Computed values

Formula & Symmetry & Case & Method & Result \\
\hline
InAlS$_{3}$ & Cmc2$_{1}$ & - & r2SCAN+D3(BJ) & V/N 22 Å3/atom \\
3R-moly disulfide & - & - & HSE & computed bandgap energy 1.5 eV \\
PbSi$_{6}$C$_{2}$Ge$_{5}$ & R3m & - & r²SCAN & density of states within about 0.4 eV of the Fermi energy 0.066 states/eV per atom \\
Ag$_{2}$ScBO$_{4}$ & I$\bar{4}$ & applied [100]–[001] shear of +1.2% & GGA-PBEsol & total (electronic + ionic) dielectric constant 11 \\